Computed values

Compound	Symmetry	Case	Functional	Remark	Theoretical band-gap energy [eV]
YSc2InN	P4/mmm, tetragonal	-1.5% biaxial strain in the (100) plane	DFT-LDA	-	0.00
C16H4Br4N4	P-1, triclinic	+3.6% biaxial strain in the (100) plane	HSE06+D3	-	2.38
PdO2F2	P-1, triclinic	at 0.5 GPa	evGW0@PBEsol	-	2.78
BaFeS2O8	P-3m1	+1.5% uniaxial strain along [0001]	vdW-DF	doubtful: the gap is so narrow that the bands may be crossed or inverted	0.11